DFT (r2SCAN) gives Ti3GeN (Cmcm) an atomic volume of 13.4 Å³/atom.